Computed values

Q: What does r2SCAN+rVV10 give for a top La atom (originally bonded to 9 F) carrying 3 dmae (the surface has 3 F fewer; dmae = 2-dimethylaminoethoxide) on LaF3(0001) slab (1.33 nm² cell) (remark: a state may be metastable; crowded by its periodic images)?
A: The QTAIM charge of the La atom is 2.35 e, the total ligand charge from Bader analysis is -2.11 e, the outward movement of the La atom is 0.02 Å, the shortest La–surface bond length is 2.41 Å and the number of bonds still linking the La atom to the surface is 7.

Task: estimate the r2SCAN+rVV10 result for a top La atom (originally bonded to 6 O) carrying 3 Cl and 2 py (the surface has 3 H on its O atoms; py = pyridine) on bare hexagonal La2O3(0001) (1.20 nm² cell) (remark: a state may be metastable).
Answer: QTAIM charge of the La atom 2.13 e, total ligand charge from Bader analysis -2.33 e, outward movement of the La atom 1.47 Å, shortest La–surface bond length 2.22 Å and number of bonds still linking the La atom to the surface 3